DFT results

Compound	Symmetry	Method	Remark	ω_max(Γ) [cm^-1]
Co5 Hf4 Y1	P4/mmm, #123	PBEsol	without LO-TO splitting	199
Sr3In4Ge2	C2/m	PET-OMAD-S (machine-learned potential)	without LO-TO splitting	175
Co1 Ge1 Pt1	P3m1, #156	SevenNet-l3i5 (machine-learned potential)	without LO-TO splitting	250
Au2 Ga1 Sc1 Zn2	P-3m1, #164	SevenNet-l3i5 (machine-learned potential)	without LO-TO splitting	201
Ga1 Ir2 Ni5	Fmmm, #69	SevenNet-l3i5 (machine-learned potential)	without LO-TO splitting	251
Ga2 Ir1 Ti5	I4/mmm, #139	PBEsol	without LO-TO splitting	288
Mn2 O8 W1 Zr1	Cmmm, #65	SevenNet-0 (machine-learned potential)	not the ground state; without LO-TO splitting	764
VCoNi2Si5	Imm2	PET-OMat-S (machine-learned potential)	without LO-TO splitting	376
L12 VPd3	-	PBEsol	without LO-TO splitting	222
Co1 Fe4 Ga2	R-3m, #166	PBEsol	without LO-TO splitting	281
PdAuAgCu	P4mm	EAM (force field)	doubtful: it relaxed to a cell whose proportions differ from the given one's by over 8%; without LO-TO splitting	206
Cl2 P1 Rh1	P3m1, #156	PET-OMat-S+D3(BJ) (machine-learned potential)	without LO-TO splitting	606